Computed values

compound & symmetry & method & computed band gap [eV] \\
\hline
In2NAs & Pmc21 & HISS & 0.00 \\
BaSrCd2O2S2 & P3m1 & DFT-HSE06 & 3.05 \\